Simulation summary

| Crystal | Symmetry | System | Method | Remark | Theoretical bandgap energy [eV] | experimental value |
|---|---|---|---|---|---|---|
| HfTiCo2B6 | Amm2 | 1 + 1 superlattice | HISS | - | 0.00 | - |
| monoclinic MgCaRbCsSb$_2$ | Pm | superlattice period 2 + 2 | DD-r2SCANH | - | 2.13 | - |
| tetragonal SnPb$_5$Se$_6$ | P4/mmm | - | WC | - | 0.00 | - |
| sudovikovite (PtSe$_2$) | - | - | BEEF-vdW | doubtful: it relaxed to a cell whose proportions differ from the given one's by over 8% | 0.25 | PtSe2 (1T, P-3m1): band gap 0.62 eV (film, bilayer, scanning tunneling spectroscopy) |
| tetragonal Zn$_6$PtNi | P4/nmm | superlattice period 2 + 2 | AM05 | - | 0.00 | - |
| AgCuAuI2Br2 | C2 | 1 + 1 superlattice | GFN1-xTB (tight binding) | doubtful: it relaxed to a cell whose proportions differ from the given one's by over 8% | 0.00 | - |
| orthorhombic SnSiO$_4$ | Cmmm | - | DFT-HSE06 | - | 4.24 | - |
| NbS$_2$H | - | sheet, 2L, θ = 180°, S atop Nb | PBEsol+DMFT | - | 2.05 | - |